DFT results

Task: estimate the HISS result for a Cd(Al) center in sapphire (Al2O3) (overall spin moment 2 μB when the defect charge is +1, 1 μB when it is 0) (remark: such values missed their lab check).
Answer: structural relaxation energy of the q = +1 state from the atomic positions of the q = 0 state 0.94 eV, Huang–Rhys factor for lattice relaxation after the charge-state change 0 → +1, evaluated in charge state +1 20, accepting-mode phonon energy ħΩ for charge state +1, along the +1/0 configuration coordinate 33 meV, structural relaxation energy of the q = 0 state from the atomic positions of the q = +1 state 1.03 eV, Huang–Rhys factor for lattice relaxation after the charge-state change +1 → 0, evaluated in charge state 0 22 and accepting-mode phonon energy ħΩ for charge state 0, along the +1/0 configuration coordinate 34 meV

Task: estimate the r2SCAN result for the (V(N)–Mg(Si)) defect complex in β-Si3N4 (N site surrounded by 3 Si atoms averaging 1.73 Å away, m_tot(q = 0) = 1 μB, m_tot(q = -1) = 0 μB) (remark: one charge is never the lowest (negative U); from an extrapolated curve; such values missed their lab check).
Answer: structural relaxation energy of the q = 0 state from the atomic positions of the q = -1 state 1.16 eV and Huang–Rhys factor for lattice relaxation after the charge-state change -1 → 0, evaluated in charge state 0 31

Q: What does HISS give for an Y(Si) center in diamond cubic Si (space group Fd-3m, No. 227) (overall spin moment 0 μB when the defect charge is +1, 1 μB when it is 0) (remark: from an extrapolated curve; such values missed their lab check)?
A: The structural relaxation energy of the q = +1 state from the atomic positions of the q = 0 state is 0.45 eV.

Q: What does DD-r²SCAN give for the (V(O)–S(O)) defect complex in quartz (SiO2) (space group P3221, No. 154) (total spin moment of 1 μB in the +1 charge state and 0 μB in the 0 charge state, with a metastable structure in the +1 charge state) (remark: one charge is never the lowest (negative U); such values missed their lab check)?
A: The structural relaxation energy of the q = +1 state from the atomic positions of the q = 0 state is 1.13 eV, the Huang–Rhys factor for lattice relaxation after the charge-state change 0 → +1, evaluated in charge state +1 is 22, the accepting-mode phonon energy ħΩ for charge state +1, along the +1/0 configuration coordinate is 41 meV, the structural relaxation energy of the q = 0 state from the atomic positions of the q = +1 state is 1.18 eV, the Huang–Rhys factor for lattice relaxation after the charge-state change +1 → 0, evaluated in charge state 0 is 21 and the accepting-mode phonon energy ħΩ for charge state 0, along the +1/0 configuration coordinate is 46 meV.